GGA-PBEsol predicts that Zn substituting for Au in La3Au3Sb4 [I-43d] (1 in 12) (remark: doubtful) has an energy of substitution of 0.91 eV.
PET-OMat-S (machine-learned potential) predicts that Ti2Co3Ni4Al5 [P4mm] has an incompressibility of 162 GPa.